crystal, space group, functional, ρ(300 K) [μΩ cm]
Ca3Al2Si2, Immm, r2SCAN meta-GGA, 42